Calculated properties

r2SCAN+rVV10 gives NH4Br2 (I4mm) a calculated density of 2.55 g/cm3, a decomposition energy (negative if stable) of 33 meV/atom and a cohesive energy per atom of 2.92 eV atom⁻¹.
PBE predicts that ordered Hf0.5Ti0.5V2 (F-43m) has a calculated density of 7.59 g/cm3, a decomposition energy (negative if stable) of 67 meV/atom, a cohesive energy per atom of 5.47 eV atom⁻¹ and a density of states at the Fermi level of 2.64 per eV per atom.
r2SCAN predicts that TiNiAl (Cmcm) has a calculated density of 5.37 g/cm3, a decomposition energy (negative if stable) of 31 meV/atom and a density of states at the Fermi level of 0.69 per eV per atom.
r2SCAN gives NaNiIO6 (P312) a calculated density of 4.62 g/cm3, a decomposition energy (negative if stable) of -7 meV/atom and a cohesive energy per atom of 3.51 eV atom⁻¹.